[r2SCAN meta-GGA] Sr3Cr2O8 (R-3m), neutral Cr vacancy, 26-atom cell (remark: doubtful: the cell, or its vacuum, may be too small for this result): average outward movement of the atoms coordinating the defect site = 0.284 Å, maximum host-atom displacement = 0.325 Å